{"compound": "YIn2Al", "space_group": "P4/mmm", "method": "optB88-vdW", "remark": "doubtful", "density of electronic states g(E) within roughly 0.2 eV on either side of the Fermi level [states/eV per atom]": 0.460, "average vF [10⁵ m/s]": 6.527}
{"compound": "BeZnSeTe", "space_group": "Pmm2, No. 25", "system": "under uniaxial strain of +1.5% in the [001] direction", "method": "DFT (PBEsol)", "strain energy [meV atom⁻¹]": 0.883, "longitudinal stress in uniaxial tension (+) or compression (−) [GPa]": 0.970}
{"compound": "AgMnInS₃", "space_group": "P1, No. 1", "system": "(001) plane strained biaxially by -1%", "method": "HSE06 hybrid DFT", "max. atomic spin moment ms [μB]": 4.427, "strain energy [meV atom⁻¹]": 1.247, "average of the two in-plane principal stresses (tension taken as positive) [GPa]": -0.834}
{"compound": "Hf₂Zr₄BC₃", "space_group": "C2, No. 5", "method": "PET-OMAD-S (machine-learned potential)", "polycrystalline transverse sound velocity [km s⁻¹]": 3.341, "θD from the mean sound velocity [K]": 441.9}
{"compound": "CsGaTe₂", "space_group": "P1̄, No. 2", "method": "PET-OMAD-S (machine-learned potential)", "remark": "doubtful", "formation enthalpy [eV/atom]": -0.7}
{"compound": "ordered TiSi₀.₇₅Ge₀.₂₅Te", "space_group": "I4̄2m, No. 121", "method": "DFT (PBEsol)", "remark": "doubtful", "lattice constant c [Å]": 17.25}
{"compound": "Ni₇Ge", "space_group": "Fm3̄m, No. 225", "system": "(001) biaxial strain, ε∥ = +3.6%, ε⊥ = 0", "method": "r2SCAN meta-GGA", "minimum optical phonon frequency ω_min at the Γ point (imaginary modes negative) [1/cm]": 106.8}
{"compound": "Nb₃N", "space_group": "R3̄c, No. 167", "method": "DFT (PBEsol)", "formation enthalpy [eV/atom]": -0.7}
{"compound": "Ba2CuAl", "space_group": "R3m", "method": "DFT (PBEsol)", "density of electronic states g(E) within roughly 0.2 eV on either side of the Fermi level [states/eV per atom]": 0.827, "average vF [10⁵ m/s]": 2.730, "Hill shear modulus [GPa]": 4.95, "isotropic Young's modulus in the Voigt–Reuss–Hill (VRH) scheme [GPa]": 13.07, "elastic stiffness c11 [GPa]": 26.62, "elastic stiffness c12 [GPa]": 8.93}
{"compound": "KMg₄Sb₃", "space_group": "R3̄m, No. 166", "system": "(0001) plane strained biaxially by +2%", "method": "DFT (PBEsol)", "calculated band gap Eg [eV]": 0.5}
{"compound": "LaZnSi", "space_group": "P6̄m2, No. 187", "system": "(0001) plane strained biaxially by +3%", "method": "DFT-LDA", "cell volume per atom [Å³/atom]": 22}
{"compound": "TiMoCu₂Ge₄", "space_group": "P4mm, No. 99", "method": "PET-OMat-S (machine-learned potential)", "remark": "without LO-TO splitting", "highest-frequency Γ mode without LO–TO splitting [1/cm]": 257}
{"compound": "CuSnPTe", "space_group": "R3m, No. 160", "method": "PET-MAD-S 1.6 (machine-learned potential)", "minimum optical phonon frequency ω_min at the Γ point (imaginary modes negative) [1/cm]": 41.27}
{"compound": "Hf3Se5Te", "space_group": "P3m1", "method": "r²SCAN+D3(BJ)", "mass density [g cm⁻³]": 7.478, "mean NN distance [Å]": 2.690, "lattice constant a [Å]": 3.783, "lattice constant c [Å]": 18.96, "mean Hf-site bond distance (CN = 6) [Å]": 2.703}
{"compound": "NiPtAl₂", "space_group": "Fm3̄m, No. 225", "method": "r2SCAN meta-GGA", "formation enthalpy [eV/atom]": -0.9}
{"compound": "HfMoInN", "space_group": "P-3m1", "method": "r2SCAN meta-GGA", "mass density [g cm⁻³]": 10.60, "mean NN distance [Å]": 2.372, "lattice constant a [Å]": 3.233, "lattice constant c [Å]": 13.97, "mean Mo-site bond distance (CN = 3) [Å]": 2.107}
{"compound": "AgHg₂BSe₃S", "space_group": "Pmn2₁, No. 31", "method": "HSE06 hybrid DFT", "cell volume per atom [Å³/atom]": 23}
{"compound": "ordered LaHf₀.₅Zr₀.₅Ge", "space_group": "C2/m, No. 12", "method": "r²SCAN+SOC", "cell volume per atom [Å³/atom]": 25}
{"compound": "In2SeS", "space_group": "Cm", "system": "+2% uniaxial strain along [010]", "method": "rev-vdW-DF2", "strain energy [meV atom⁻¹]": 1.601, "longitudinal stress in uniaxial tension (+) or compression (−) [GPa]": 1.012}
{"compound": "TiSi₅C₆", "space_group": "R3, No. 146", "method": "MS1", "cell volume per atom [Å³/atom]": 11}
{"compound": "Ta₃Cr", "space_group": "Immm, No. 71", "system": "fixed V₃Cr cell", "method": "r2SCAN meta-GGA", "minimum optical phonon frequency ω_min at the Γ point (imaginary modes negative) [1/cm]": 165.6}
{"compound": "IrRhZnGa", "space_group": "F4̄3m, No. 216", "system": "(110) plane strained biaxially by -1.5%", "method": "DFT (PBEsol)", "minimum optical phonon frequency ω_min at the Γ point (imaginary modes negative) [1/cm]": 159.7}
{"compound": "Fe₂Ge", "space_group": "P6₃/mmc, No. 194", "method": "HSE06 hybrid DFT", "magnetic moment [Bohr magnetons per atom]": 2.0}
{"compound": "CaMg₂P₂O₈", "space_group": "P3̄, No. 147", "method": "DD-r²SCANH", "calculated min. direct gap [eV]": 9.273}